amorphous 1:4:1 indium-gallium-zinc oxide, O atom (neighbours Ga at 1.83 Å (which has 4 O), Ga at 1.92 Å (5 O), Ga at 1.98 Å (5 O)), pristine structure from quench run 1, 1 eV line broadening, absolute energy scale set by the measured peak of ZnO | r²SCAN with a full core hole (remark: such values missed their lab check; a learned potential made the glass) | X-ray absorption onset E_onset at the O K edge (0.25 Mb criterion) 532.46 eV | centroid energy of the O K-edge absorption spectrum between 528 and 548 eV 539.07 eV | position of the 1st of 4 absorption peaks at the O K edge 535.1 eV | O K-edge NEXAFS peak energy (2nd peak out of 4) 538.4 eV | O K-edge XANES peak position (peak 3 of 4) 542.0 eV | oxygen K-edge absorption peak energy (4th of 4 peaks) 545.9 eV
amorphous 2:1:1 indium-gallium-zinc oxide, random O atom, undefected | LAK with a full core hole on r²SCAN geometries (remark: such values missed their lab check; a learned potential made the glass) | mean O K-edge absorption onset over the 6 sites bonded to 3 In (cross-section threshold 0.25 Mb, 1 eV broadening, calibrated to the measured ZnO peak) 531.12 eV | O K-edge XANES onset at 0.25 Mb (mean of the 7 sites with 3 In and 1 Ga nearest neighbours, broadened by 1 eV, energy scale aligned to the measured ZnO peak) 532.03 eV | O K-edge XANES onset at 0.25 Mb (mean of the 7 sites with 3 In and 1 Zn nearest neighbours, broadened by 1 eV, energy scale aligned to the measured ZnO peak) 531.56 eV | mean O K-edge absorption onset over the 7 sites bonded to 4 In (cross-section threshold 0.25 Mb, 1 eV broadening, calibrated to the measured ZnO peak) 531.50 eV | O K-edge XANES onset at 0.25 Mb (mean of the 6 sites with 1 In and 2 Ga nearest neighbours, broadened by 1 eV, energy scale aligned to the measured ZnO peak) 532.31 eV | 4-site average of the K-shell photoabsorption threshold Eth of O in a coordination environment of 1 In, 2 Ga and 1 Zn (0.25 Mb crossing, 1 eV smearing, calibrated to the experimental ZnO peak position) 532.51 eV
amorphous oxide of Ga and Zn in the atomic ratio 1:2, O atom (of a hydroxyl; neighbours Zn at 2.01 Å (which has 4 O), Zn at 2.04 Å (4 O), Zn at 2.05 Å (4 O); H at 0.969 Å; 0.97 Å from the defect) at interstitial H (charge +1; as a hydroxyl; nearest metals Zn at 2.4 Å, Zn at 2.5 Å, Zn at 2.6 Å, Zn at 3.2 Å and Zn at 3.2 Å), broadened by 1 eV, energy scale aligned to the experimental peak of ZnO | r²SCAN with a full core hole (remark: such values missed their lab check; a learned potential made the glass) | X-ray absorption onset E_onset at the O K edge (0.25 Mb criterion) 533.61 eV | centroid energy of the O K-edge absorption spectrum between 528 and 548 eV 539.52 eV | position of the 1st of 3 absorption peaks at the O K edge 536.0 eV | O K-edge NEXAFS peak energy (2nd peak out of 3) 540.6 eV | O K-edge XANES peak position (peak 3 of 3) 547.0 eV
amorphous In-Ga-Zn oxide (In:Ga:Zn = 10:1:1), O atom (neighbours In at 2.04 Å (which has 6 O), In at 2.05 Å (5 O), In at 2.11 Å (6 O)), defect-free, quenched sample 5, 1 eV broadening, energy scale calibrated to ZnO's measured peak | LAK with a full core hole on r²SCAN geometries (remark: such values missed their lab check; a learned potential made the glass) | X-ray absorption onset E_onset at the O K edge (0.25 Mb criterion) 531.36 eV | centroid energy of the O K-edge absorption spectrum between 528 and 548 eV 538.45 eV | position of the 1st of 3 absorption peaks at the O K edge 533.3 eV | O K-edge NEXAFS peak energy (2nd peak out of 3) 537.1 eV | O K-edge XANES peak position (peak 3 of 3) 539.2 eV
amorphous Ga-Zn oxide (Ga:Zn = 1:5), O atom (neighbours Ga at 1.84 Å (which has 4 O), Zn at 1.98 Å (4 O), Zn at 2.00 Å (4 O)), defect-free, quenched sample 7, 1 eV broadening, energy scale calibrated to ZnO's measured peak | r²SCAN with a full core hole (remark: such values missed their lab check; a learned potential made the glass) | X-ray absorption onset E_onset at the O K edge (0.25 Mb criterion) 532.04 eV | centroid energy of the O K-edge absorption spectrum between 528 and 548 eV 538.52 eV | position of the 1st of 2 absorption peaks at the O K edge 536.5 eV | O K-edge NEXAFS peak energy (2nd peak out of 2) 547.2 eV
amorphous oxide of In and Ga in the atomic ratio 1:1, O atom (neighbours Ga at 1.87 Å (which has 4 O), In at 2.00 Å (4 O), In at 2.25 Å (5 O); 2.16 Å from the defect) at an O vacancy (charge +2; the missing O was bonded to 3 In and 1 Ga; nearest metals In at 2.3 Å, Ga at 2.4 Å, In at 2.6 Å, In at 2.8 Å and In at 3.8 Å), broadened by 1 eV, energy scale aligned to the experimental peak of ZnO | LAK with a full core hole on r²SCAN geometries (remark: such values missed their lab check; a learned potential made the glass) | X-ray absorption onset E_onset at the O K edge (0.25 Mb criterion) 530.40 eV | centroid energy of the O K-edge absorption spectrum between 528 and 548 eV 538.18 eV | position of the 1st of 5 absorption peaks at the O K edge 530.7 eV | O K-edge NEXAFS peak energy (2nd peak out of 5) 533.0 eV | O K-edge XANES peak position (peak 3 of 5) 534.9 eV | oxygen K-edge absorption peak energy (4th of 5 peaks) 539.5 eV
amorphous oxide of Ga and Zn in the atomic ratio 2:1, O atom (neighbours Ga at 1.84 Å (which has 4 O), Ga at 1.85 Å (5 O), Zn at 2.09 Å (4 O)), pristine structure from quench run 4, 1 eV line broadening, absolute energy scale set by the measured peak of ZnO | LAK with a full core hole on r²SCAN geometries (remark: such values missed their lab check; a learned potential made the glass) | X-ray absorption onset E_onset at the O K edge (0.25 Mb criterion) 532.42 eV | centroid energy of the O K-edge absorption spectrum between 528 and 548 eV 538.70 eV | position of the 1st of 3 absorption peaks at the O K edge 534.8 eV | O K-edge NEXAFS peak energy (2nd peak out of 3) 539.4 eV | O K-edge XANES peak position (peak 3 of 3) 545.4 eV
amorphous In-Ga-Zn oxide (In:Ga:Zn = 3:2:1), O atom (neighbours In at 2.16 Å (which has 5 O), In at 2.17 Å (6 O), In at 2.28 Å (4 O), In at 2.59 Å (5 O); 3.4 Å from the defect) at an O vacancy (charge 0; the missing O was bonded to 2 In and 2 Ga; nearest metals In at 2.1 Å, In at 2.1 Å, Ga at 2.1 Å, Ga at 2.4 Å and In at 3.5 Å), 1 eV broadening, energy scale calibrated to ZnO's measured peak | LAK with a full core hole on r²SCAN geometries (remark: such values missed their lab check; a learned potential made the glass) | X-ray absorption onset E_onset at the O K edge (0.25 Mb criterion) 530.18 eV | centroid energy of the O K-edge absorption spectrum between 528 and 548 eV 537.80 eV | position of the 1st of 3 absorption peaks at the O K edge 533.1 eV | O K-edge NEXAFS peak energy (2nd peak out of 3) 537.1 eV | O K-edge XANES peak position (peak 3 of 3) 543.5 eV
amorphous oxide of In and Zn in the atomic ratio 2:1, O atom (neighbours In at 2.13 Å (which has 6 O), In at 2.13 Å (4 O), In at 2.17 Å (5 O), In at 2.39 Å (6 O); 2.36 Å from the defect) at an O vacancy (charge 0; the missing O was bonded to 3 In; nearest metals In at 1.6 Å, In at 2.0 Å, In at 2.1 Å, Zn at 3.6 Å and Zn at 3.6 Å), broadened by 1 eV, energy scale aligned to the experimental peak of ZnO | LAK with a full core hole on r²SCAN geometries (remark: such values missed their lab check; a learned potential made the glass) | X-ray absorption onset E_onset at the O K edge (0.25 Mb criterion) 530.66 eV | centroid energy of the O K-edge absorption spectrum between 528 and 548 eV 538.09 eV | position of the 1st of 2 absorption peaks at the O K edge 534.2 eV | O K-edge NEXAFS peak energy (2nd peak out of 2) 538.7 eV
amorphous oxide of In and Zn in the atomic ratio 1:3, O atom (of a hydroxyl; neighbours In at 2.10 Å (which has 6 O), In at 2.20 Å (5 O), In at 2.32 Å (6 O); H at 0.973 Å; 0.97 Å from the defect) at interstitial H (charge +1; as a hydroxyl; nearest metals Zn at 2.3 Å, In at 2.5 Å, In at 2.5 Å, In at 2.7 Å and In at 2.8 Å), broadened by 1 eV, energy scale aligned to the experimental peak of ZnO | r²SCAN with half a core hole (remark: such values missed their lab check; a learned potential made the glass) | X-ray absorption onset E_onset at the O K edge (0.25 Mb criterion) 533.66 eV | centroid energy of the O K-edge absorption spectrum between 528 and 548 eV 540.07 eV | position of the 1st of 2 absorption peaks at the O K edge 536.2 eV | O K-edge NEXAFS peak energy (2nd peak out of 2) 541.2 eV
amorphous oxide of In and Ga in the atomic ratio 1:2, O atom (neighbours Ga at 1.91 Å (which has 5 O), In at 2.07 Å (5 O), In at 2.15 Å (7 O)), pristine structure from quench run 3, 1 eV line broadening, absolute energy scale set by the measured peak of ZnO | r²SCAN with a full core hole (remark: such values missed their lab check; a learned potential made the glass) | X-ray absorption onset E_onset at the O K edge (0.25 Mb criterion) 531.77 eV | centroid energy of the O K-edge absorption spectrum between 528 and 548 eV 538.67 eV | position of the 1st of 3 absorption peaks at the O K edge 533.3 eV | O K-edge NEXAFS peak energy (2nd peak out of 3) 536.4 eV | O K-edge XANES peak position (peak 3 of 3) 538.2 eV
amorphous oxide of In and Zn in the atomic ratio 1:2, O atom (neighbours Zn at 1.99 Å (which has 4 O), Zn at 2.07 Å (4 O), In at 2.10 Å (5 O), In at 2.11 Å (5 O)), pristine structure from quench run 6, 1 eV line broadening, absolute energy scale set by the measured peak of ZnO | LAK with a full core hole on r²SCAN geometries (remark: such values missed their lab check; a learned potential made the glass) | X-ray absorption onset E_onset at the O K edge (0.25 Mb criterion) 531.78 eV | centroid energy of the O K-edge absorption spectrum between 528 and 548 eV 538.44 eV | position of the 1st of 3 absorption peaks at the O K edge 533.7 eV | O K-edge NEXAFS peak energy (2nd peak out of 3) 535.5 eV | O K-edge XANES peak position (peak 3 of 3) 538.2 eV
amorphous oxide of In and Zn in the atomic ratio 5:1, O atom (neighbours In at 2.08 Å (which has 5 O), In at 2.09 Å (5 O), Zn at 2.18 Å (5 O), In at 2.38 Å (5 O); 1.88 Å from the defect) at an O vacancy (charge +2; the missing O was bonded to 2 In and 1 Zn; nearest metals Zn at 2.3 Å, In at 2.3 Å, In at 2.5 Å, Zn at 3.0 Å and Zn at 3.1 Å), broadened by 1 eV, energy scale aligned to the experimental peak of ZnO | LAK with a full core hole on r²SCAN geometries (remark: such values missed their lab check; a learned potential made the glass) | X-ray absorption onset E_onset at the O K edge (0.25 Mb criterion) 531.43 eV | centroid energy of the O K-edge absorption spectrum between 528 and 548 eV 538.31 eV | position of the 1st of 3 absorption peaks at the O K edge 533.1 eV | O K-edge NEXAFS peak energy (2nd peak out of 3) 538.0 eV | O K-edge XANES peak position (peak 3 of 3) 543.6 eV
amorphous InGaZnO4 (cooled at 270 K/ps), O atom (neighbours Zn at 1.93 Å (which has 4 O), Zn at 1.94 Å (3 O), Zn at 1.98 Å (4 O), In at 2.34 Å (6 O)), defect-free, quenched sample 6, 1 eV broadening, energy scale calibrated to ZnO's measured peak | LAK with a full core hole on r²SCAN geometries (remark: such values missed their lab check; a learned potential made the glass) | X-ray absorption onset E_onset at the O K edge (0.25 Mb criterion) 531.84 eV | centroid energy of the O K-edge absorption spectrum between 528 and 548 eV 538.58 eV | position of the 1st of 5 absorption peaks at the O K edge 534.7 eV | O K-edge NEXAFS peak energy (2nd peak out of 5) 536.8 eV | O K-edge XANES peak position (peak 3 of 5) 541.0 eV | oxygen K-edge absorption peak energy (4th of 5 peaks) 542.8 eV
amorphous oxide of In and Ga in the atomic ratio 1:5, O atom (neighbours Ga at 1.84 Å (which has 4 O), In at 2.13 Å (5 O), In at 2.18 Å (6 O); 2.51 Å from the defect) at an O vacancy (charge 0; the missing O was bonded to 1 In and 2 Ga; nearest metals Ga at 1.5 Å, Ga at 1.7 Å, In at 2.2 Å, Ga at 3.5 Å and Ga at 3.6 Å), broadened by 1 eV, energy scale aligned to the experimental peak of ZnO | r²SCAN with half a core hole (remark: such values missed their lab check; a learned potential made the glass) | X-ray absorption onset E_onset at the O K edge (0.25 Mb criterion) 531.60 eV | centroid energy of the O K-edge absorption spectrum between 528 and 548 eV 538.37 eV | position of the 1st of 3 absorption peaks at the O K edge 533.7 eV | O K-edge NEXAFS peak energy (2nd peak out of 3) 535.7 eV | O K-edge XANES peak position (peak 3 of 3) 539.7 eV
amorphous 1:1:4 indium-gallium-zinc oxide, O atom (neighbours Zn at 1.92 Å (which has 4 O), Zn at 2.04 Å (4 O), Ga at 2.08 Å (4 O), In at 2.12 Å (5 O); 2.49 Å from the defect) at an O vacancy (charge 0; the missing O was bonded to 2 Ga and 2 Zn; nearest metals Ga at 1.5 Å, Ga at 1.6 Å, Zn at 2.5 Å, Zn at 2.8 Å and Zn at 3.3 Å), broadened by 1 eV, energy scale aligned to the experimental peak of ZnO | r²SCAN with half a core hole (remark: such values missed their lab check; a learned potential made the glass; includes a lasting rearrangement of the glass) | X-ray absorption onset E_onset at the O K edge (0.25 Mb criterion) 531.32 eV | centroid energy of the O K-edge absorption spectrum between 528 and 548 eV 538.69 eV | position of the 1st of 3 absorption peaks at the O K edge 533.7 eV | O K-edge NEXAFS peak energy (2nd peak out of 3) 535.4 eV | O K-edge XANES peak position (peak 3 of 3) 538.7 eV
amorphous In-Ga-Zn oxide (In:Ga:Zn = 1:1:2), O atom (neighbours Zn at 1.88 Å (which has 3 O), Zn at 1.99 Å (4 O), In at 2.25 Å (6 O), In at 2.53 Å (5 O); 2.4 Å from the defect) at an O vacancy (charge +2; the missing O was bonded to 1 Ga and 3 Zn; nearest metals Zn at 2.1 Å, Zn at 2.3 Å, Ga at 2.9 Å, Zn at 2.9 Å and Zn at 3.4 Å), 1 eV broadening, energy scale calibrated to ZnO's measured peak | r²SCAN with half a core hole (remark: such values missed their lab check; a learned potential made the glass) | X-ray absorption onset E_onset at the O K edge (0.25 Mb criterion) 531.56 eV | centroid energy of the O K-edge absorption spectrum between 528 and 548 eV 538.17 eV | position of the 1st of 3 absorption peaks at the O K edge 533.4 eV | O K-edge NEXAFS peak energy (2nd peak out of 3) 537.4 eV | O K-edge XANES peak position (peak 3 of 3) 542.0 eV
amorphous In-Ga-Zn oxide (In:Ga:Zn = 4:1:1), O atom (neighbours Ga at 1.79 Å (which has 4 O), In at 2.05 Å (5 O), In at 2.22 Å (6 O)), defect-free, quenched sample 5, 1 eV broadening, energy scale calibrated to ZnO's measured peak | LAK with a full core hole on r²SCAN geometries (remark: such values missed their lab check; a learned potential made the glass) | X-ray absorption onset E_onset at the O K edge (0.25 Mb criterion) 531.86 eV | centroid energy of the O K-edge absorption spectrum between 528 and 548 eV 538.68 eV | position of the 1st of 4 absorption peaks at the O K edge 533.7 eV | O K-edge NEXAFS peak energy (2nd peak out of 4) 535.2 eV | O K-edge XANES peak position (peak 3 of 4) 537.0 eV | oxygen K-edge absorption peak energy (4th of 4 peaks) 545.3 eV
amorphous 2:3:1 indium-gallium-zinc oxide, O atom (neighbours In at 2.02 Å (which has 4 O), In at 2.08 Å (6 O), In at 2.18 Å (6 O)), pristine structure from quench run 4, 1 eV line broadening, absolute energy scale set by the measured peak of ZnO | r²SCAN with half a core hole (remark: such values missed their lab check; a learned potential made the glass) | X-ray absorption onset E_onset at the O K edge (0.25 Mb criterion) 531.03 eV | centroid energy of the O K-edge absorption spectrum between 528 and 548 eV 538.52 eV | position of the 1st of 4 absorption peaks at the O K edge 533.2 eV | O K-edge NEXAFS peak energy (2nd peak out of 4) 537.5 eV | O K-edge XANES peak position (peak 3 of 4) 540.2 eV | oxygen K-edge absorption peak energy (4th of 4 peaks) 544.7 eV